Calculated properties

| crystal | theory | calculated bandgap of ZrSeS [eV] | calculated bandgap of PbFI [eV] |
|---|---|---|---|
| PbFI/ZrSeS heterobilayer | HSE06 with r²SCAN's spin-orbit shift | 1.38 | 2.77 |